Simulation summary

Crystal  Symmetry  Theory  Remark  Largest lasting moment of a d shell in the paramagnet [μB]  Largest instantaneous moment of a d shell [μB]  Mass enhancement of the quasiparticles
barium iron selenide BaFe$_{2}$Se$_{4}$  I4/m, No. 87  PBEsol+DMFT  not the ground state  1.203  2.130  2.519